First-principles data

Compound; Space group; System; Method; Remark; Result
reaction C2H6* → 2 CH3* on N-terminated ε-TaN(10-11); -; -; harmonic transition-state theory on optB88-vdW//rev-vdW-DF2; the same calculation in rev-vdW-DF2 missed its lab check on barriers; "log10(k_f/s⁻¹) at 200 °C -5.2; log10(k_f/s⁻¹) at 300 °C -2.1; log10(k_f/s⁻¹) at 400 °C 0.1; base-10 logarithm of the per-site reverse rate constant in s⁻¹ at 300 °C and unit coverages -11.2; base-10 logarithm of the reactive sticking coefficient at 300 °C -12.3"
amorphous phase of In-Ga-Zn-O with 2:2:1 cation stoichiometry; -; O atom (bonded to 1 In, 1 Ga and 1 Zn at 1.87 to 2.02 Å), defect-free, melt-quenched sample 4; r²SCAN with semicore states; "such values missed their lab check; a learned potential made the glass"; ¹⁷O C_Q 5.42 MHz
gas-phase dissociation Se(NMe2)2⁺ → Se(NMe2) + NMe2⁺; -; -; ωB97M-V//ωB97X-D3(BJ); "not checked against measurements; a ground state's spin is unsure; the ion is taken intact, though it has a lower isomer"; dissociation energy at 0 K 3.34 eV
beta-Si3N4; P63/m; point defect O_N, N 2c site on the threefold axis, -1 charge state, free-carrier scattering neglected, directionally averaged; PBEsol (partly with r²SCAN force constants) + T-matrix and Boltzmann transport; "the same calculation in r2SCAN missed its lab check on dopants that give free carriers; the defect's scattering is probably a little low; this method makes the pure crystal's conductivity far too high; a defect's relative effect may be much too large"; "defect concentration giving Δκ_L/κ_L,0 = −10% at 300 K 9.4e+18 per cm³; defect concentration giving Δκ_L/κ_L,0 = −50% at 300 K 1.5e+20 per cm³"
an extra In atom in amorphous SiBCN with 8% H; -; mean over cells' lowest sites; HSE06 on r²SCAN geometries; "not checked against measurements; the glass is a bond-switching model; the guest binds to a flaw of the glass in some cells; a charge between them is left out, as it didn't stay on the guest"; E(3+/+) - E_VBM 0.79 eV
HNMe2 adsorbed on bare Ru(0001); -; molecularly adsorbed at 0.99 per nm²; rev-vdW-DF2; the same calculation in r2SCAN+rVV10 missed its lab check; adsorption energy, negative when adsorption is favourable -1.41 eV
SiH2Cl2 on H-terminated diamond(100)-(2×1), one H per dimer atom; -; molecularly adsorbed at 0.99 per nm²; r²SCAN+rVV10; -; "shortest non-bonded adsorbate Si to surface H distance 3.12 angstrom; largest Si-Cl bond length change upon adsorption 0.004 angstrom; largest Si-H bond length change upon adsorption -0.001 angstrom"
Si substituting for Cu at the coincidence interface of Al-terminated θ-CuAl2(001) with O-terminated α-quartz SiO2(0001); -; one solute atom per 1.08 nm², matched at 3:5 surface cells, rotated by 15°, SiO2 strained by 3.5% and -0.4%; r²SCAN; "not checked against measurements; an idealized interface, with no sites tried inside the SiO2; the partner has distorted"; minimum segregation energy over all sites, relative to a substitutional site in bulk CuAl2 (negative if bound) -0.22 eV
AlH(CH3)2 + TiF4 → AlH(CH3)2F + TiF3 reaction with all species adsorbed on Al-terminated Al3Ti(110); -; -; rev-vdW-DF2; -; "transition-state Ti–F bond length for the bond being broken 2.37 angstrom; forming Al-F bond distance at the TS 2.06 angstrom; magnitude of the imaginary frequency at the transition state in the rigid-slab approximation 90 cm-1; net Bader charge of the adsorbate at the transition state -2.27 e; ZPVE correction to the forward barrier height -0.04 eV"
bare wurtzite ZnO(10-10); -; reaction Zn* + 2 HCl(g) + PMe3(g) → Zn vacancy holding 2 H + ZnCl2(PMe3)(g) at a top Zn atom (originally bonded to 3 O), 1.34 nm² cell; rev-vdW-DF2//r²SCAN+rVV10; not checked against measurements; overall reaction energy per atom removed -2.21 eV
tetragonal (P42/nmc) HfO2 co-doped with Al on 12.5% and Ge on 6.25% of the cation sites, with compensating vacancies on 3.12% of the O sites; -; fully relaxed, single Hf26Al4Ge2O62 SQS; r²SCAN+rVV10; the tetragonal cell is distorted, and is tetragonal only on average; "mean BEC of Al 3.18 e; mean BEC of Hf 5.08 e; mean BEC of Ge 4.07 e; mean BEC of O -2.47 e"
amorphous In-Ga-Zn oxide (In:Ga:Zn = 1:4:1); -; metal atom (of those within 4 Å) whose 1s level changes most at interstitial H (charge +1); r²SCAN ΔSCF; "not checked against measurements; a learned potential made the glass; without the cell's charged background, about 0.2 eV higher per unit of positive charge; some sites include a lasting rearrangement of the glass"; "avg. ΔBE(Ga 2p) (7 Ga sites, vs. mean Ga BE of the defect-free film) 0.22 eV; lower end of the range of Ga 2p binding-energy shifts ΔE_b at 7 Ga sites (zero at the Ga mean of the film without defects) -0.08 eV; Ga 2p core-level binding energy shift relative to the Ga average in the defect-free film (maximum over 7 sites where the atom is Ga) 0.45 eV"
solid Ga2(C7H13N2)2(Me)4 (C7H13N2 has SMILES CC(C)[N-]C1=NCCC1); -; molecular crystal, space group P21/c, Z = 2 in the primitive cell, hypothetical structure based on the Al analogue; PBE0-D4//rev-vdW-DF2; "the same calculation in rev-vdW-DF2 missed its lab check on differences between like compounds; melting and decomposition are ignored; this method overstates metal-organics' vapor pressures, on average over tenfold"; "log10 of the vapor pressure in Pa at 25 °C -0.6; log10 of the vapor pressure in Pa at 75 °C 2.2; log10 of the vapor pressure in Pa at 125 °C 4.2; T_sub(P_vap = 1 Torr) 347 K"
amorphous HfO2 with 6.7×10¹⁴ OH/cm²; -; "reaction O-H* + HfCp(NMe2)3 → O-Hf(C5H5)(NMe2)2* + HNMe2 (HfCp(NMe2)3 = (cyclopentadienyl)tris(dimethylamido)hafnium) at a full inhibitor layer of butylphosphonic acid (bound by BuPO3H2 + OH* → PC4H10O3* + H2O; 3.3 per nm²), less one molecule per cell,, slab cell with a surface area of 1.19 nm²"; rev-vdW-DF2//r²SCAN+rVV10; "not checked against measurements; from a constrained structure, not a true saddle; one patch of a glass that a learned potential made"; "transition-state level, with the zero of energy at the separated reactants -0.72 eV; activation barrier from the adsorbed state 0.33 eV; transition-state energy difference between the inhibited and uninhibited surfaces (inhibited − uninhibited, each at its best site) 0.68 eV"
Mo(110) (clean surface); -; "reaction HfCl4 → HfCl3* + Cl* at a full inhibitor layer of butanal (bound by butanal → C4H7O* + ½ H2; 5.9 per nm²), lateral cell area 1.54 nm², under 10 Pa of gas"; transition-state theory on r²SCAN+rVV10; "not checked against measurements; a product has no bond to the surface, and might desorb; from a constrained structure, not a true saddle; includes a rearrangement of the surface; the product can fall back, so it assumes a further step that takes 1 s; the top may be a constrained point on the way into the layer; with estimated vibrations"; "log10 of the net rate per site in s⁻¹ at 150 °C, ignoring competing reactions -4.3; log10 of the net rate per site in s⁻¹ at 250 °C, ignoring competing reactions -5.8; log10 of the net rate per site in s⁻¹ at 350 °C, ignoring competing reactions -7.0"
methylated a-SiO2 (SiOCH model) with 2.8 Si-CH3 and 1.4 OH per nm²; -; "reaction O-[C3H9Si]* + Ru(EtCp)(dmpd) → O-Ru(EtCp)* + [C3H9Si]dmpd (Ru(EtCp)(dmpd) = (2,4-dimethylpentadienyl)(ethylcyclopentadienyl)ruthenium) at a full inhibitor layer of (dimethylamino)trimethylsilane (bound by SiMe3(NMe2) + H* → SiC3H9* + C2H7N; 0.7 per nm²), lateral cell area 1.45 nm², under 10 Pa of gas"; transition-state theory on optB88-vdW//r²SCAN+rVV10; "not checked against measurements; one patch of a glass that a learned potential made; the slab may have a lower form; with estimated vibrations"; log10 of the forward rate constant from the adsorbed state (s⁻¹) at 250 °C -16.3